Computed values

ωB97X-D3(BJ) predicts that the homogeneous gas reaction of Mo(CH₂CHCHCH₂)₂ with N₂O yielding MoO(CH₂CHCHCH₂)₂ and N₂ by transfer of an oxygen atom has an activation entropy at 298 K and 1 bar (from separated reactants, triplet path) of -157.1 J/(mol K) and a zero-point contribution to the activation enthalpy (from separated reactants, triplet path) of -0.4 kJ/mol.
ωB97X-D3(BJ) predicts that the gas-phase formation of PtH₂(CO)₂ and BH₂CH₃ from PtH(CH₃)(CO)₂ and BH₃ via ligand exchange has an activation entropy at 298 K and 1 bar (from separated reactants, singlet path) of -154.3 J/(mol K) and a zero-point contribution to the activation enthalpy (from separated reactants, singlet path) of 10.9 kJ/mol.
ωB97X-D3(BJ) predicts that the gas-phase abstraction Ru(acac)2(CO)2 + OH → Ru(CH3C(O)CHC(CH2)O)(acac)(CO)2 + H2O (acac: acetylacetonate) has an activation entropy at 298 K and 1 bar (from separated reactants, doublet path) of -151.6 J/(mol K) and a zero-point contribution to the activation enthalpy (from separated reactants, doublet path) of -3.6 kJ/mol.
ωB97X-D3(BJ) gives In(CH₃)₃ + CH₃CH(CH₃)OH → In(CH₃CH(CH₃)O)(CH₃)₂ + CH₄ (protonolysis, gas phase) an activation entropy at 298 K and 1 bar (from separated reactants, singlet path) of -183.0 J/(mol K) and a zero-point contribution to the activation enthalpy (from separated reactants, singlet path) of -5.5 kJ/mol.
ωB97X-D3(BJ) gives the gas-phase oxidative addition W(CO)5 + HF → WHF(CO)5 an activation entropy at 298 K and 1 bar (from separated reactants, singlet path) of -127.1 J/(mol K) and a zero-point contribution to the activation enthalpy (from separated reactants, singlet path) of -5.6 kJ/mol.
ωB97X-D3(BJ) gives the gas-phase insertion TaH3Cp2 + SiCl2 → TaH2(SiHCl2)Cp2 an activation entropy at 298 K and 1 bar (from separated reactants, singlet path) of -176.2 J/(mol K) and a zero-point contribution to the activation enthalpy (from separated reactants, singlet path) of 6.5 kJ/mol.
ωB97X-D3(BJ) predicts that the gas-phase formation of TaBr₃Cl₂ and HBr from TaBr₄Cl and HCl by protonolysis has an activation entropy at 298 K and 1 bar (from separated reactants, singlet path) of -142.8 J/(mol K) and a zero-point contribution to the activation enthalpy (from separated reactants, singlet path) of -3.5 kJ/mol.
ωB97X-D3(BJ) gives the gas-phase formation of Ru(NH₂)₂Cl₂ and HCl from Ru(NH₂)Cl₃ and NH₃ by protonolysis an activation entropy at 298 K and 1 bar (from separated reactants, singlet path) of -160.0 J/(mol K) and a zero-point contribution to the activation enthalpy (from separated reactants, singlet path) of -2.3 kJ/mol.
ωB97X-D3(BJ) predicts that the gas-phase reaction MoO2(acac)2 + C6H5OH → MoO(OC6H5)(acac)2(OH) (second reactant: a molecular model of a phenolic hydroxyl; surface modeled: an oxidised carbon mask, or a resist; acac: acetylacetonate) has an activation entropy at 298 K and 1 bar (from separated reactants, singlet path) of -201.6 J/(mol K) and a zero-point contribution to the activation enthalpy (from separated reactants, singlet path) of -6.6 kJ/mol.
ωB97X-D3(BJ) gives the vapor-phase abstraction reaction of RhH(CO)₄ with fluorine atoms producing Rh(CO)₄ and HF an activation entropy at 298 K and 1 bar (from separated reactants, doublet path) of -100.7 J/(mol K) and a zero-point contribution to the activation enthalpy (from separated reactants, doublet path) of -4.3 kJ/mol.
ωB97X-D3(BJ) gives the gas-phase formation of Re(HCOO)F₅ and HF from ReF₆ and HCOOH by protonolysis an activation entropy at 298 K and 1 bar (from separated reactants, doublet path) of -176.9 J/(mol K) and a zero-point contribution to the activation enthalpy (from separated reactants, doublet path) of 5.6 kJ/mol.
ωB97X-D3(BJ) predicts that the gas-phase formation of SiHCl₂OC(CH₃)(O) and H₂ from SiH₂Cl₂ and CH₃C(O)OH by protonolysis has an activation entropy at 298 K and 1 bar (from separated reactants, singlet path) of -172.3 J/(mol K) and a zero-point contribution to the activation enthalpy (from separated reactants, singlet path) of -3.6 kJ/mol.